At the HSE06+BSE level, scheelite hafnium germanate ((110) plane strained biaxially by +2.4%) shows a reflectance R at λ = 589 nm of 12.91 % and a refractive index n (λ = 589 nm) of 2.122.